Simulation summary

Si(100)-(2×1):H with one H on each dimer atom, etch step (*Si)2(*SiH)SiH + H2O(g) + H2O(g) → (*Si)2(*SiH)Si(OH) + H2(g) + H2O(g) (H2O replacing H, with a second H2O as the proton's relay), 1.18 nm² cell
functional: r2SCAN+rVV10
interatomic Si-O distance in the activated complex (bond made by the reaction): 1.78 Å
interatomic O-H distance in the activated complex (bond made by the reaction): 1.11 Å
H-H distance at the transition state (a bond that the reaction forms): 1.23 Å
r‡(O-H), shorter of two cleaved bonds: 1.09 Å
O-H distance at the transition state, a bond that the reaction breaks, longer of two: 1.35 Å
interatomic Si-H distance in the activated complex (bond cleaved by the reaction): 1.68 Å

α-cristobalite SiO2(101) with 4.9 single silanols per nm², etch step (*O)3Si(OCH3) + H2O(g) → (*O)2Si(OCH3)(OH) + *OH (H2O breaking the Si-O back bond), 1.63 nm² cell
functional: r2SCAN+rVV10
Si-O distance at the transition state (a bond that the reaction forms): 1.81 Å
O-H distance at the transition state (a bond that the reaction forms): 1.06 Å
oxygen–hydrogen separation in the transition state for the bond that breaks: 1.42 Å
silicon–oxygen separation in the transition state for the bond that breaks: 1.86 Å
lower limit of the transition-state imaginary vibrational frequency: 327 cm-1

clean alpha-Al₂O₃ (0001), reaction SiMe3(NMe2) → SiMe3* + NMe2* (dissociative adsorption), 1.37 nm² cell
functional: r2SCAN+rVV10
R(Si-O) in the transition-state geometry, new bond: 2.01 Å
R(N-Al) in the transition-state geometry, new bond: 1.88 Å
R(Si-N) in the transition-state geometry, bond broken: 2.00 Å
lower limit of the transition-state imaginary frequency: 121 cm-1